First-principles data

DFT (r2SCAN) gives TiFe$_{4}$ZnSi$_{2}$ (space group P4/mmm) an incompressibility of 153 GPa.

r2SCAN+rVV10 gives CuZnIn (space group Imma) an incompressibility of 95 GPa.

DFT (PBEsol) predicts that Cu$_{9}$Co$_{8}$Se$_{16}$ (space group I$\bar{4}$2m) has an incompressibility of 45 GPa.

DFT (r2SCAN) gives Fe$_{3}$Zn$_{3}$Ge$_{4}$ (space group Im$\bar{3}$m) an incompressibility of 90 GPa.

DFT (r2SCAN) gives Ti$_{6}$Mo$_{2}$Mn$_{11}$ (space group P$\bar{6}$m2) an incompressibility of 99 GPa.

DFT (r2SCAN) predicts that BeCN2 (space group Pna21) has an incompressibility of 327 GPa.

DFT (r2SCAN) predicts that Y2MgTe4 (space group Fd-3m) has an incompressibility of 43 GPa.

DFT (r2SCAN) gives BeWO$_{3}$ (space group P2$_{1}$/c) an incompressibility of 260 GPa.